1. CdBe5S5Se (P3m1): r2SCAN meta-GGA harmonic average of the effective mass of holes over crystal directions 0.691 mₑ
2. Cs2SrMgBr6 (Fm-3m): DFT (PBEsol) (remark: doubtful) harmonic average of the effective mass of holes over crystal directions 1.290 mₑ
3. KNaCu$_2$Te$_2$ (P$\bar{3}$m1): r2SCAN meta-GGA harmonic average of the effective mass of holes over crystal directions 0.226 mₑ
4. ZnCrO4 (P2/c): r2SCAN meta-GGA harmonic average of the effective mass of holes over crystal directions 1.224 mₑ
5. SrSnN$_2$ (I$\bar{4}$2d): r2SCAN meta-GGA harmonic average of the effective mass of holes over crystal directions 0.739 mₑ
6. CsKAgSb (Ama2): r2SCAN meta-GGA (remark: doubtful) harmonic average of the effective mass of holes over crystal directions 1.886 mₑ
7. AgLiHgSiS$_4$ (I$\bar{4}$): PBEsol+D3(BJ) harmonic average of the effective mass of holes over crystal directions 1.238 mₑ
8. Ba2ScBiO6 (R-3): DFT (PBEsol) (remark: doubtful) harmonic average of the effective mass of holes over crystal directions 1.889 mₑ
9. Cs$_2$RbWO$_3$F$_3$ (R3): r2SCAN meta-GGA (remark: doubtful) harmonic average of the effective mass of holes over crystal directions 5.833 mₑ
10. HgWO4 (I41/a): DFT-LDA harmonic average of the effective mass of holes over crystal directions 2.278 mₑ
11. Rb$_2$PoCl$_6$ (I4/m): r2SCAN meta-GGA (remark: doubtful) harmonic average of the effective mass of holes over crystal directions 2.360 mₑ
12. Rb$_2$NaIrCl$_6$ (Fm$\bar{3}$m): r2SCAN meta-GGA harmonic average of the effective mass of holes over crystal directions 2.341 mₑ
13. In$_3$GaTe$_2$S$_2$ (Cm): r²SCAN+D3(BJ) harmonic average of the effective mass of holes over crystal directions 0.397 mₑ, largest normal-mode wavenumber at the simulation cell's Brillouin-zone center 297.5 cm^-1
14. BaSrCa$_2$I$_8$ (Immm): optB88-vdW harmonic average of the effective mass of holes over crystal directions 1.514 mₑ, largest normal-mode wavenumber at the simulation cell's Brillouin-zone center 185.8 cm^-1
15. Sr$_2$SnPbBr$_8$ (C2/m): MS1 harmonic average of the effective mass of holes over crystal directions 1.213 mₑ
16. Pd3PtAg2S6 (P-3m1): DFT (PBEsol) (remark: doubtful) harmonic average of the effective mass of holes over crystal directions 0.680 mₑ